Simulation summary

tetragonal InBi (I4/m) by DFT (r2SCAN) → N(E) within ~0.2 eV of EF 0.505 states/eV per atom
monoclinic Co6Cu (C2/m), (001) surface, 7.3 Å thick film by DFT-PBEsol → N(E) within ~0.2 eV of EF 1.028 states/eV per atom, spin polarisation of the electronic states near the Fermi level -66.39 %, largest atomic spin magnetic moment 1.840 μ_B
BaIrRhSi2 (I-4m2), (100) surface, 4.1 Å film by WC → N(E) within ~0.2 eV of EF 0.517 states/eV per atom
orthorhombic Au6Ag2Ge (Cmmm), (010) surface, 21.1 Å thick film by DFT-PBEsol → N(E) within ~0.2 eV of EF 0.373 states/eV per atom
Np (Pnma), (001) surface, 3.5 Å film by r²SCAN+SOC → N(E) within ~0.2 eV of EF 4.124 states/eV per atom
orthorhombic LaSc2Ga4 (Immm), (001) surface, 8.8 Å thick film by vdW-DF-C09 → N(E) within ~0.2 eV of EF 0.542 states/eV per atom
tetragonal TiNi2Al5 (I4/mmm) by r²SCAN+rVV10 → N(E) within ~0.2 eV of EF 0.295 states/eV per atom
monoclinic FeCr2S4 (C2/m) by hybrid DFT (HSE06) → N(E) within ~0.2 eV of EF 0.249 states/eV per atom
orthorhombic W6Mo (Fmmm) by hybrid DFT (HSE06) → N(E) within ~0.2 eV of EF 0.319 states/eV per atom
cubic Sc2Ni6B (Fm-3m) by DFT-PBEsol → N(E) within ~0.2 eV of EF 0.703 states/eV per atom
PbFe2SnO6 (Pmn21), (010) surface, 11.0 Å film by DFT (r2SCAN) (remark: not the ground state) → N(E) within ~0.2 eV of EF 0.248 states/eV per atom, spin polarisation of the electronic states near the Fermi level -48.13 %, largest atomic spin magnetic moment 4.104 μ_B
tetragonal CoIn2 (I4/mcm), (101) surface, 10.5 Å thick film by hybrid DFT (HSE06) (remark: doubtful) → N(E) within ~0.2 eV of EF 0.364 states/eV per atom
MgZn2-type ScTc2, (10-10) surface, 13.5 Å thick film by DFT (LDA) → N(E) within ~0.2 eV of EF 1.006 states/eV per atom
η-AuSn4 (Ccce), (001) surface, 9.8 Å film by DFT (r2SCAN) (remark: doubtful) → N(E) within ~0.2 eV of EF 0.396 states/eV per atom
rhombohedral WTi2VC4 (R3m), (11-20) surface, 4.5 Å thick film by SOGGA → N(E) within ~0.2 eV of EF 0.610 states/eV per atom
trigonal CrWCN (P3m1) by optB86b-vdW → N(E) within ~0.2 eV of EF 0.531 states/eV per atom, Fermi velocity averaged over the Fermi surface 3.456 10⁵ m/s
monoclinic HfNi2Te3 (C2/m), (001) surface, 21.3 Å thick film by DFT (r2SCAN) → N(E) within ~0.2 eV of EF 0.813 states/eV per atom
monoclinic Co2Pt2Ni5 (C2/m) by HISS → N(E) within ~0.2 eV of EF 0.230 states/eV per atom, spin polarisation of the electronic states near the Fermi level -20.62 %, largest atomic spin magnetic moment 2.366 μ_B
IrRhZnSi (F-43m) by hybrid DFT (HSE06) → N(E) within ~0.2 eV of EF 0.290 states/eV per atom, Fermi velocity averaged over the Fermi surface 5.299 10⁵ m/s
tetragonal MnFe7 (I4/mmm), (100) surface, 9.9 Å thick film by vdW-DF2 → N(E) within ~0.2 eV of EF 1.024 states/eV per atom, spin polarisation of the electronic states near the Fermi level 14.03 %, largest atomic spin magnetic moment 2.571 μ_B
Rh3Ga, thin film exposing the (111) face, ~13 Å thick, outermost Ga replaced by Pt by hybrid DFT (HSE06) → N(E) within ~0.2 eV of EF 0.571 states/eV per atom
Mg4Au3Cu (R-3m), (11-20) surface, 11.4 Å film by hybrid DFT (HSE06) → N(E) within ~0.2 eV of EF 0.285 states/eV per atom
orthorhombic TiMo3 (Immm), (010) surface, 4.4 Å thick film by DFT-PBEsol → N(E) within ~0.2 eV of EF 1.452 states/eV per atom
Mg6MnGa2, thin film exposing the (10-10) face, thickness t ≈ 14 Å (ordered-cell indices), Sn substitution at the outermost Ga sites by HSE12s → N(E) within ~0.2 eV of EF 0.378 states/eV per atom, spin polarisation of the electronic states near the Fermi level -1.52 %, largest atomic spin magnetic moment 4.551 μ_B